{"compound": "Fe8NiRh3", "space_group": "P4/mmm, #123", "method": "DFT-r2SCAN", "bulk modulus [GPa]": 197}
{"compound": "RuI2", "space_group": "P-3m1", "method": "r2SCAN+rVV10", "bulk modulus [GPa]": 33}
{"compound": "Pb3Te2Se", "space_group": "P-3m1, #164", "method": "r2SCAN+rVV10", "bulk modulus [GPa]": 48}
{"compound": "NaSbSe2", "space_group": "R-3m, #166", "method": "DFT-r2SCAN", "bulk modulus [GPa]": 40}